DFT (PBE) predicts that monoclinic Ga₅As₃Sb₂ (space group Cm) has a V/N of 26.3 Å³ per atom. DFT (PBE) gives trigonal Hf₂TiCN₂ (space group P3̄m1) a DOS within ~0.2 eV of E_F of 0.346 states/eV per atom. GW (G0W0@PBEsol) predicts that trigonal Ga₄Te₂SeS (space group P3m1) has a theoretical direct gap E_g,dir of 0.785 eV. HSE06@PBE predicts that monoclinic magnesium cadmium zinc oxide MgCdZn₂O₄ (space group Cm) (+2% isotropic strain within the (001) plane) has a theoretical VBM–CBM gap of 2.27 eV. B3LYP predicts that YTlOSe (space group Pmm2) has a theoretical VBM–CBM gap of 1.51 eV. DFT (PBEsol) predicts that rhombohedral indium gallium nitride In₅Ga₂N₇ (space group R3m) has a unit-cell parameter a of 3.428 Å, a lattice constant c of 59.11 Å, a density of 6.722 g/cm3 and a ⟨d_NN⟩ of 2.061 Å. DFT (PBEsol) predicts that monoclinic SbVSe₂Te₂ (space group P2/m) (-1% isotropic strain within the (100) plane) has a magnetization M of 0.00 Bohr magnetons per atom. rev-vdW-DF2 predicts that monoclinic hafnium platinum selenide HfPtSe₄ (space group C2/m) has a DOS within ~0.2 eV of E_F of 0.137 states/eV per atom. DFT (PBEsol) predicts that orthorhombic barium titanium tin oxide Ba₂TiSnO₆ (space group Amm2) (uniaxial strain ∥ [001]: +1.6%) has a V/N of 13.7 Å³ per atom. DFT (PBE) gives trigonal tantalum chromium nitride Ta₅CrN₆ (space group P3̄1m) a V/N of 10.5 Å³ per atom. rev-vdW-DF2 gives HfVS4 (space group P-3m1) (-2.4% biaxial strain in the (0001) plane) (remark: doubtful) a magnetization M of 0.16 Bohr magnetons per atom. r2SCAN meta-GGA gives trigonal hafnium niobium aluminum carbide Hf₃Nb₃Al₂C₄ (space group P3m1) (under 6 GPa) a V/N of 13.9 Å³ per atom.